DFT results

* SiO₂(101) (α-cristobalite) with 4.9 single silanols/nm², post-modified with 0.6 HCl/nm², recoil ejection of SiCl from the surface, whole SiCl group kicked along the outward surface normal, 3 Si–O bonds to the surface, group's Si atom 3.51 Å below the topmost atom, 1.63 nm² cell, 0 K: RPBE on r²SCAN geometries (remark: not checked against measurements) frozen-fragment dissociation energy for loss of neutral SiCl 14.36 eV
* Si₀.₅Ge₀.₅(100)-(2×1) with one H on each dimer atom, then H replaced by Cl at 4.9 per nm², recoil ejection of SiCl from the surface, whole SiCl group kicked along the outward surface normal, 3 Si–Ge bonds to the surface, group's Si atom 2.03 Å below the topmost atom, 1.22 nm² cell, 0 K: r²SCAN+rVV10 on r²SCAN geometries (remark: not checked against measurements) frozen-fragment dissociation energy for loss of neutral SiCl 6.03 eV
* initially bare amorphous HfO2, then modified (O replaced by 2 Cl: 2.5 per nm²), recoil ejection of HfCl4 from the surface, kick along the outward normal to the group HfCl4 as a whole with ligands that it shared with its neighbours, which has 2 Hf-O and 4 Cl-Hf bonds to the surface and whose Hf lies 2.38 Å below the highest atom, 1.19 nm² cell at 0 K: HSE06 on r²SCAN geometries (remark: not checked against measurements; a learned potential made the glass) frozen-fragment dissociation energy for loss of neutral HfCl₄ 13.97 eV
* initially bare Si(100), with buckled dimers (p(2×2)), then modified (added Br: 6.8 per nm²), recoil ejection of SiBr from the surface, kick along the outward normal to the group SiBr as a whole, which has 3 Si-Si bonds to the surface and whose Si lies 2.10 Å below the highest atom, 1.18 nm² cell at 0 K: r2SCAN meta-GGA (remark: this method missed its lab check on differences between elements' cohesive energies) frozen-fragment dissociation energy for loss of neutral SiBr 6.22 eV